Compound, System, Theory, Remark, ⟨d⟩ of the stretching bonds [Å]
hydroxylated (101) face of α-cristobalite SiO₂ with 4.9 OH nm⁻² present as single silanols, "band of the antisymmetric C-H stretch of CH2 bonded to two C (mixed with the C-H stretch of CH bonded to two C and Ir; 3 modes per cell) at the reacting site after the step O-H* + Ir(EtCp)(cod) → O-Ir(cod)* + EtCpH (cod = 1,5-cyclooctadiene), cell covering 1.6 square nanometres", DFT-PBEsol, another conformer than in r2SCAN+rVV10; the product may have lower forms, 1.104